Computed values

At the HSE06@PBE level, the (110) surface of Sn2S3Se [Imm2] (5.2 Å film) shows an ionization energy of 6.33 eV.
At the PBEsol level, a (110)-oriented surface of tetragonal MoGeSi [I4mm] (slab thickness = 4.6 Å) shows an electronic density of states near the Fermi level (within about 0.2 eV) of 0.746 states/eV per atom.